r2SCAN+rVV10 with PBEsol's Born charges and ε∞ predicts that rutile TiO2 with 2 Ti replaced by Sc and 1 oxygen vacancy in a supercell of 8 formula units (film orientation: (110), biaxial strain: -2%, configuration: lowest-energy found, space group: Imm2, axes: ideal rutile (a ≤ b), single domain, T: 0 K, strain fixed) (remark: this method missed its lab check; for one orientation of the dopants; undoped rutile TiO2 comes out much too soft) has an average static dielectric constant of 27.4, an out-of-plane static dielectric constant of 17.0, a static k-value in the a direction of 25.2, a static relative permittivity along the b axis of 25.2 and a static dielectric tensor component εcc of 31.8.
harmonic transition-state theory on rev-vdW-DF2 predicts that the reaction CH2CCH* → CH2CC* + H* on Mo/N-terminated β-Mo2N(001) (remark: this method missed its lab check on barriers; the program warned about an electronic state) has a log10 kf(200 °C) in s⁻¹ of 11.1, a log10 kf(300 °C) in s⁻¹ of 11.4, a log10 kf(400 °C) in s⁻¹ of 11.7 and a 300 °C reverse rate constant per site at unit coverages, log10(k/s⁻¹) of 8.5.